First-principles data

- Cd5SSe3Te (R3m): PET-OMAD-S (machine-learned potential) lowest zone-center optical phonon frequency (negative if imaginary) 20.23 1/cm
- WPt2 (Immm, #71), +2% isotropic strain within the (001) plane: HSE12 mean atomic volume 15 Å³/atom
- LiVI3 (P63/mmc, #194): B3LYP (remark: not the ground state; without LO-TO splitting) top zone-centre optical mode 218 1/cm
- HfWCu (P4/nmm, #129): RPA@r²SCAN (remark: doubtful: it includes the strain energy of another functional's geometry) ΔH_f -0.1 eV atom⁻¹